| crystal | symmetry | case | theory | remark | density of states within about 0.4 eV of the Fermi level [states/eV per atom] |
|---|---|---|---|---|---|
| orthorhombic TaNb2W4Mo | Pmmm, no. 47 | neutral W antisite on the Mo site, 32-atom cell | MVS | - | 0.532 |
| orthorhombic Ta2RuNi5 | Cmmm, no. 65 | - | HSE | - | 0.314 |
| CrB-type NbB | - | Al-on-B substitution, 1 in 14 | SOGGA11 | - | 0.257 |
| Au3InBi2 | C2/m | Mg substituting for In, 1 in 6 | vdW-DF3-opt2 | doubtful | 0.338 |